Simulation summary

Ca/Hf co-doped SrTiO3 perovskite (2 Ca replacing Sr and 2 Hf replacing Ti per 8 f.u.), stress-free P1 structure, one SQS configuration, axes of the pseudocubic cell with a ≤ b ≤ c by PBEsol on r2SCAN+rVV10 geometries (remark: not checked against measurements) -> site-averaged aa component of the Ca Born effective charge tensor 2.54 e, site-averaged b-axis Born effective charge of calcium 2.49 e, mean cc component of the Born effective charge tensor of Ca 2.53 e, site-averaged aa component of the Sr Born effective charge tensor 2.52 e, site-averaged b-axis Born effective charge of strontium 2.53 e, mean cc component of the Born effective charge tensor of Sr 2.56 e